Computed values

crystal, system, theory, remark, "log10 of the net turnover frequency in s⁻¹ at 150 °C, neglecting competing reactions", "log10 of the net turnover frequency in s⁻¹ at 250 °C, neglecting competing reactions", "log10 of the net turnover frequency in s⁻¹ at 350 °C, neglecting competing reactions"
amorphous Si3N4 with surface densities of 4.3 NH2 and 4.3 NH per nm², "reaction N-H* + Hf(NMe2)4 → N-Hf(NMe2)3* + HNMe2 (Hf(NMe2)4 = tetrakis(dimethylamido)hafnium) at a full inhibitor layer of benzotriazole (bound by benzotriazole + NH2* → C6H4N3* + NH3; 3.4 per nm²), 10 Pa gas pressure, 1.16 nm² cell", transition-state theory on HSE06-D3(BJ)//r²SCAN+rVV10, "not checked against measurements; from a constrained structure, not a true saddle; its edge-sharing tetrahedra may be unusually reactive; one patch of a glass that a learned potential made; the final products' energy is unknown; the slab has a lower form; with estimated vibrations", -50.2, -41.9, -36.2